DFT results

Calculations on InN (F-43m, No. 216) with LDA yield a bulk modulus of 147 GPa. When InN (wurtzite, P63mc) is measured, the bulk modulus is 139 GPa (from measured elastic constants).

With PBE, we obtain for monteponite (CdO) a bulk modulus of 127 GPa. Experimentally, CdO (Fm-3m) has a bulk modulus of 148 GPa (monteponite, 298 K, isothermal, K' fixed at 4).

With SevenNet-l3i5 (machine-learned potential), we obtain for PdNi6In5 (Imm2, No. 44) a bulk modulus of 114 GPa.

Calculations on RbK5I6 (C2/m) with MACE-MPA-0+D3(BJ) (machine-learned potential) yield a bulk modulus of 13 GPa.

With PET-OMAD-S (machine-learned potential), we obtain for In2AlAs3 (I-4m2, No. 119) a bulk modulus of 58 GPa.

With PBE, we obtain for antiperovskite Sc3BIn (Pm-3m) a bulk modulus of 78 GPa.

With PET-OMat-S (machine-learned potential), we obtain for WRuN2 (P3m1, No. 156) a bulk modulus of 238 GPa.

Calculations on ordered ZnGa0.5Al1.5O4 (R-3m, No. 166) with MACE-MPA-0 (machine-learned potential) yield a bulk modulus of 184 GPa.

Calculations on In3PSb2 (P3m1) with PET-MAD-S 1.6 (machine-learned potential) yield a bulk modulus of 48 GPa.

With MACE-MPA-0+D3(BJ) (machine-learned potential), we obtain for ordered Ga0.2Al0.8As (Imm2, No. 44) a bulk modulus of 87 GPa.

Calculations on LuGa3 (Pm-3m, No. 221) with PBE yield a bulk modulus of 67 GPa.

Calculations on AgTlSe2 (I41/amd, No. 141) with PET-OMat-S (machine-learned potential) yield a bulk modulus of 49 GPa.

Calculations on Hg2Cd4Se5Te (P3m1, No. 156) with Stillinger-Weber (force field) yield a bulk modulus of 50 GPa.

Calculations on In5GaAs6 (P31m, No. 157) with PET-OMAD-S (machine-learned potential) yield a bulk modulus of 54 GPa.

Calculations on BaWP2O8 (C2/m, No. 12) with MACE-MPA-0 (machine-learned potential) yield a bulk modulus of 55 GPa.

Calculations on cubic SrHfO3 (Pm-3m) with PBEsol yield a bulk modulus of 177 GPa.

With PET-OMat-S (machine-learned potential), we obtain for V2Se8I (I422) a bulk modulus of 13 GPa.

Calculations on SrC2-II with PBE yield a bulk modulus of 45 GPa.

Calculations on L12 YIn3 with PBE yield a bulk modulus of 56 GPa.

With EAM (force field), we obtain for CoPdNi2 (I-4m2, No. 119) a bulk modulus of 160 GPa.

Calculations on Ga2AlSb3 (I-4m2, No. 119) with SevenNet-l3i5 (machine-learned potential) yield a bulk modulus of 32 GPa.

With SevenNet-l3i5 (machine-learned potential), we obtain for ordered Na0.5K0.5Ta0.5Nb0.5O3 (R3, No. 146) (remark: doubtful) a bulk modulus of 137 GPa.

Calculations on ordered Mg0.5Zn0.5Se (P3m1, No. 156) with SevenNet-l3i5 (machine-learned potential) yield a bulk modulus of 48 GPa.

Calculations on SnI4 (P-43m, No. 215) with LDA yield a bulk modulus of 10 GPa. In experiments on SnI4 (Pa-3), the bulk modulus is 7.9 GPa (298 K, isothermal).

Calculations on Co2Ni2AlSi7 (Fmm2, No. 42) with PET-OMat-S (machine-learned potential) yield a bulk modulus of 142 GPa.

With CHGNet 0.3.0 (machine-learned potential), we obtain for Sr2PbMnO6 (P-3m1) (remark: not the ground state) a bulk modulus of 52 GPa.

Calculations on FeCo2Ni (P4/mmm, No. 123) with PET-OMat-S (machine-learned potential) yield a bulk modulus of 174 GPa.

With MACE-MPA-0 (machine-learned potential), we obtain for Co3Ag2Cu (P3m1) a bulk modulus of 127 GPa.

Calculations on ScNbP2 (Pmc21, No. 26) with MACE-MPA-0 (machine-learned potential) yield a bulk modulus of 139 GPa.

With r²SCAN+rVV10, we obtain for ordered PbZr0.5Ti0.5O3 (P4/mmm, No. 123) a bulk modulus of 185 GPa. In experiments on PbZr0.5Ti0.5O3 (alloy), the bulk modulus is 76 GPa (ceramic, sample possibly porous).

With LDA, we obtain for Ru (Fm-3m) a bulk modulus of 358 GPa. Experimentally, Ru (hcp, P63/mmc) has a bulk modulus of 320.8 GPa.

With PET-MAD-S 1.6 (machine-learned potential), we obtain for WMo2N3 (P-6m2) a bulk modulus of 306 GPa.